Simulation summary

ordered Rb₀.₅K₀.₅LiSe (space group P4mm, no. 99), under biaxial strain of +1.5% in the (110) plane
functional: PBEsol
average volume per atom: 25.5 Å³/atom

VInO2 (space group R-3m)
functional: HISS
average volume per atom: 12.8 Å³/atom

Ag₂UO₄ (space group I4/mmm, no. 139)
functional: PBEsol
B0: 112 GPa

MgLaAg₂Cu₂ (space group P-3m1, no. 164)
functional: HSE06
average volume per atom: 20.3 Å³/atom

ordered In₀.₅Ga₀.₅S₀.₅Se₀.₅ (space group Cm, no. 8), under biaxial strain of -1.5% in the (001) plane
functional: r²SCAN-L
calculated smallest direct gap: 1.921 eV

TlMgGaCl₆ (space group P312, no. 149)
functional: PBEsol
ΔHf: -1.38 eV/atom

Nb₂W₂C₃ (space group Imm2, no. 44)
functional: HSE06
calculated E_gap: 0.00 eV

In₂BiSbSe₄ (space group P2/m, no. 10), +1.6% (001) biaxial strain, out-of-plane dimension fixed
functional: r2SCAN
remark: without LO-TO splitting
maximum zone-center phonon frequency (no LO-TO splitting): 132 cm^-1

MgY₂SiO₆ (space group R-3, no. 148)
functional: LDA
static dielectric constant: 26.4

wulfenite (PbMoO₄) (space group I4₁/a, no. 88)
functional: mTASK
calculated E_gap: 3.63 eV

Au₂GeTe₃ (space group Imm2, no. 44)
functional: HSE06
ΔHf: -0.07 eV/atom

WTiSi (space group Pmmn, no. 59)
functional: r2SCAN
electron-phonon coupling constant λ: 0.632
mean free path of electrons at 300 K: 3.470 nm

MgTi₂Zr (space group P4mm, no. 99)
functional: LAK
density of electronic states g(E) within roughly 0.2 eV on either side of the Fermi level: 0.824 states/eV per atom

ordered PbSe₀.₈Te₀.₂ (space group R3m, no. 160)
functional: r²SCANh+SOC
calculated smallest direct gap: 1.578 eV

Cs2Ga2BiAsO (space group Cm)
functional: revPBE0
average volume per atom: 31.2 Å³/atom

TiTe3 (space group P21/m)
functional: BEEF-vdW
density of electronic states g(E) within roughly 0.4 eV on either side of the Fermi level: 0.402 states/eV per atom

Ti₅Mo (space group P4/mmm, no. 123)
functional: vdW-DF2
density of electronic states g(E) within roughly 0.2 eV on either side of the Fermi level: 2.177 states/eV per atom

Al4TeS5 (space group P1)
functional: r²SCAN+D3(BJ)
electron effective mass m*: 0.43 m_e

ScZrRuCo (space group P4mm), +1.2% biaxial strain in the (100) plane
functional: r2SCAN
density of electronic states g(E) within roughly 0.2 eV on either side of the Fermi level: 0.409 states/eV per atom
⟨vF⟩: 3.405 10⁵ m/s
ΔE vs. the undeformed cell: 4.761 meV per atom
mean in-plane stress σ∥ (positive = tensile): 3.715 GPa

ordered In₀.₅Ga₀.₂₅Al₀.₂₅P (space group Pmm2, no. 25)
functional: r2SCAN
remark: without LO-TO splitting
maximum zone-center phonon frequency (no LO-TO splitting): 430 cm^-1

NbMo₂ (space group Cmmm, no. 65)
functional: HSE06
density of electronic states g(E) within roughly 0.2 eV on either side of the Fermi level: 0.427 states/eV per atom

wurtzite Si₀.₅Ge₀.₅ (space group P6₃mc, no. 186), under an applied pressure of 4 GPa
functional: WC
calculated E_gap: 0.28 eV
experiment: Si0.5Ge0.5 (alloy, amorphous): optical gap = 1.45 eV (film, hydrogenated a-Si,Ge:H, about 50 at.% Ge, glow discharge, Tauc plot)

PtNi₄Al₅ (space group P4/mmm, no. 123)
functional: HSE06
calculated E_gap: 0.00 eV

TaP (space group I4₁md, no. 109), uniaxial [110] strain of -2.4%, laterally clamped
functional: PBEsol
ΔE vs. the undeformed cell: 14.48 meV per atom
σ_uniaxial (tensile > 0): -12.90 GPa